Simulation summary

Q: What does r2SCAN+rVV10 give for TiRu (111) (Pm-3m) on a WO3 (001) (P4/nmm) substrate (remark: this method failed a lab check: work of separation)?
A: The W_sep is 2.78 J/m2.

Q: What does r2SCAN+rVV10 give for Zn (0001) (P6_3/mmc) on a KLaTe2 (0001) (R-3m) substrate (remark: this method failed a lab check: work of separation)?
A: The W_sep is 0.267 J/m2.

Q: What does r2SCAN+rVV10 give for Fd-3m ZnGa2O4(111) on I41/a SrAu2O4(100)?
A: The W_sep is 1.89 J/m2, the shortest nearest-neighbor distance across the interface is 1.85 Å and the interface dipole potential is -1.64 eV.

Q: What does r2SCAN+rVV10 give for C2/m NbTe2(20-1) on P3121 IrGe4(0001)?
A: The W_sep is 1.04 J/m2, the shortest nearest-neighbor distance across the interface is 2.60 Å and the contact potential is 0.418 eV.

Task: estimate the r2SCAN+rVV10 result for TaNi2 (110) (I4/mmm) on a NdB6 (111) (Pm-3m) substrate.
Answer: W_sep 2.99 J/m2, shortest nearest-neighbor distance across the interface 2.00 Å and contact potential 0.811 eV

Task: estimate the r2SCAN+rVV10 result for MgAu (110) (Pm-3m) on an Y2O3 (110) (Ia-3) substrate (remark: this method failed a lab check: work of separation).
Answer: W_sep 1.16 J/m2

Task: estimate the r2SCAN+rVV10 result for Ti5Si4 (001) (P4_12_12) on a TiC (100) (Fm-3m) substrate.
Answer: W_sep 3.03 J/m2, shortest nearest-neighbor distance across the interface 1.85 Å and contact potential -0.558 eV

Task: estimate the r2SCAN+rVV10 result for YIr2 (110) (Fd-3m) on a Cu (100) (Fm-3m) substrate, lattice match 4.
Answer: W_sep 3.70 J/m2, shortest nearest-neighbor distance across the interface 2.42 Å and contact potential 0.0842 eV

Q: What does r2SCAN+rVV10 give for AlSb (110) (F-43m) on a CuAlO2 (01-12) (R-3m) substrate?
A: The W_sep is 0.978 J/m2, the shortest nearest-neighbor distance across the interface is 1.92 Å and the interface dipole potential is 1.17 eV.

Task: estimate the r2SCAN+rVV10 result for PbBr2 (001) (Pnma) on a Te2O5 (100) (P2_1) substrate.
Answer: W_sep 0.498 J/m2, shortest nearest-neighbor distance across the interface 2.63 Å and interface dipole potential -0.624 eV

Q: What does r2SCAN+rVV10 give for MgB7 (010) (Imma) on an InP (110) (F-43m) substrate?
A: The W_sep is 2.45 J/m2, the shortest nearest-neighbor distance across the interface is 2.07 Å and the interface dipole potential is -0.973 eV.

Task: estimate the r2SCAN+rVV10 result for Mg2Si (110) (Fm-3m) on a GeF2 (011) (P2_12_12_1) substrate.
Answer: W_sep 1.04 J/m2, shortest nearest-neighbor distance across the interface 1.85 Å and interface dipole potential -0.749 eV

Task: estimate the r2SCAN+rVV10 result for Fe (100) (Im-3m) on a CrN (100) (Fm-3m) substrate (remark: this method failed a lab check: work of separation).
Answer: W_sep 3.97 J/m2

Q: What does r2SCAN+rVV10 give for Al (110) (Fm-3m) on an In2Se3 (10-10) (P6_1) substrate (remark: this method failed a lab check: work of separation)?
A: The W_sep is 0.976 J/m2.

Task: estimate the r2SCAN+rVV10 result for NiSi (001) (Pnma) on a CuGaTe2 (110) (I-42d) substrate (remark: this method failed a lab check: work of separation).
Answer: W_sep 1.20 J/m2

Task: estimate the r2SCAN+rVV10 result for Ga2Se3 (010) (Cc) on an YNiSb (110) (F-43m) substrate.
Answer: W_sep 1.35 J/m2, shortest nearest-neighbor distance across the interface 2.21 Å and interface dipole potential 0.902 eV

Task: estimate the r2SCAN+rVV10 result for LaS (100) (Fm-3m) on a Bi (01-12) (R-3m) substrate.
Answer: W_sep 1.06 J/m2, shortest nearest-neighbor distance across the interface 3.30 Å and contact potential -2.02 eV

Task: estimate the r2SCAN+rVV10 result for F-43m HfPdSn(110) on R-3m KPrS2(10-14).
Answer: W_sep 1.10 J/m2, shortest nearest-neighbor distance across the interface 2.50 Å and interface dipole potential 1.47 eV

Q: What does r2SCAN+rVV10 give for F-43m ZnTe(110) on I-42d CuGaSe2(101)?
A: The W_sep is 0.494 J/m2, the shortest nearest-neighbor distance across the interface is 2.47 Å and the interface dipole potential is -0.137 eV.

Task: estimate the r2SCAN+rVV10 result for Al2O3 (100) (C2/m) on a RbCl (100) (Fm-3m) substrate.
Answer: W_sep 0.286 J/m2, shortest nearest-neighbor distance across the interface 2.55 Å and interface dipole potential 0.487 eV

Q: What does r2SCAN+rVV10 give for Tm (10-10) (P6_3/mmc) on a MoO2 (100) (P4_2/mnm) substrate, lattice match 3?
A: The W_sep is 3.90 J/m2, the shortest nearest-neighbor distance across the interface is 2.10 Å and the contact potential is -2.70 eV.

Task: estimate the r2SCAN+rVV10 result for CaF2 (111) (Fm-3m) on a HfSe2 (0001) (P-3m1) substrate.
Answer: W_sep 0.296 J/m2, shortest nearest-neighbor distance across the interface 3.38 Å and interface dipole potential 0.258 eV

Task: estimate the r2SCAN+rVV10 result for TbZn (111) (Pm-3m) on a MoSe2 (0001) (P6_3/mmc) substrate (remark: this method failed a lab check: work of separation).
Answer: W_sep 1.12 J/m2

Q: What does r2SCAN+rVV10 give for SrHg (100) (Pm-3m) on a Nb3Au (100) (Pm-3n) substrate?
A: The W_sep is 2.36 J/m2, the shortest nearest-neighbor distance across the interface is 2.68 Å and the contact potential is -0.750 eV.